First-principles data

Compound  Space group  Case  Functional  Result
SrCaPt2Ga  Imm2  -1.5% biaxial strain in the (010) plane  r²SCAN  longest Ca–neighbour distance in the first coordination sphere 3.699 Å; strain component in the direction normal to (010) 1.034 %
titanite-type CaGe2O5  C2/c  +1% biaxial strain in the (001) plane  r²SCAN  longest Ca–neighbour distance in the first coordination sphere 2.499 Å; strain component in the direction normal to (001) -0.626 %